DFT results

Q: What does PBEsol give for HgZn3Te4 [I-42m]?
A: The formation energy per atom is -0.3 eV/atom.

Q: What does r2SCAN give for C6H6AlIO2 [P-1] (remark: doubtful: it includes the strain energy of another functional's geometry)?
A: The formation energy per atom is -0.5 eV/atom.

Task: estimate the HSE06 result for Ca3Ag2Sn2Sb4 [P-3m1, no. 164] (remark: doubtful: it includes the strain energy of another functional's geometry).
Answer: formation energy per atom -0.6 eV/atom

Q: What does MACE-MPA-0 (machine-learned potential) give for TiO [F-43m, no. 216]?
A: The formation energy per atom is -2.5 eV/atom.
When TiO (phase not stated) is measured, the formation enthalpy is -520 kJ/mol.

Q: What does PET-OMat-S (machine-learned potential) give for Cu4CdHgI8 [Amm2, no. 38]?
A: The formation energy per atom is -0.4 eV/atom.

Task: estimate the r2SCAN+rVV10 result for GeAs4S7 [P-3m1, no. 164].
Answer: formation energy per atom -0.1 eV/atom

Q: What does r2SCAN+rVV10 give for TiNbCo2Cu [P42/mnm, no. 136] (remark: doubtful: it includes the strain energy of another functional's geometry)?
A: The formation energy per atom is -0.1 eV/atom.

Q: What does LDA give for CsKSnF6 [P312, no. 149] (remark: doubtful: it includes the strain energy of another functional's geometry)?
A: The formation energy per atom is -2.9 eV/atom.

Task: estimate the r2SCAN+D3(BJ) result for In3Al2PSb4 [C2] (remark: doubtful: it includes the strain energy of another functional's geometry).
Answer: formation energy per atom -0.3 eV/atom

Q: What does PBEsol give for ZrTiMo2Si2 [Pmn21, no. 31]?
A: The formation energy per atom is -0.7 eV/atom.

Q: What does HSE06 give for IrNiCu5 [Cm, no. 8] (remark: doubtful: it includes the strain energy of another functional's geometry)?
A: The formation energy per atom is 0.1 eV/atom.

Task: estimate the LDA result for Cd3HgS2Se2 [R3m, no. 160] (remark: doubtful: it includes the strain energy of another functional's geometry).
Answer: formation energy per atom -0.5 eV/atom